crystal  symmetry  system  method  remark  conduction-band effective mass [m_e]
SnGeSi₄N₈  Pm  +1% uniaxial strain along [100], other dimensions held  PBEsol  -  0.42
Si₂CN₄  Aea2  +0.5% uniaxial strain along [010]  GFN1-xTB (tight binding)  -  1.59
ZnAl₄Sb₄S  R3m  -  HSE06  -  0.19
YbSbO₄  I4₁/amd  -  mBJ  -  0.49
PtHgF6  R-3  -  TASK  -  1.96
Lu₃YO₆  R3̄  -  r2SCAN  -  0.43
S  P-1  -  r²SCAN+D3(BJ)  -  1.09
BeP₂ (beryllium diphosphide)  P2₁/c  +1% biaxial strain in the (010) plane, other dimensions held  GLLB-SC  doubtful  0.50